DFT results

## Mo2Ti2CN (space group Imm2, orthorhombic)
DFT-r2SCAN results
first-shell Ti bond distance (max.): 2.136 angstrom

## Zr5Se8Te2 (space group P3m1, trigonal), -1% biaxial strain in the (0001) plane
DFT-HSE06 results
D(E) averaged from about 0.4 eV below to about 0.4 eV above EF: 0.150 states/eV per atom

## pyrochlore indium digermanate
DFT (LDA) results
computed smallest valence-to-conduction band gap at the same k-point: 1.492 eV
expt.: In2Ge2O7 (C2/m): band gap = 4.43 eV

## CH4N2Te (space group Pnma, orthorhombic)
HSE06+D3 results
V/N: 14.1 Å^3/atom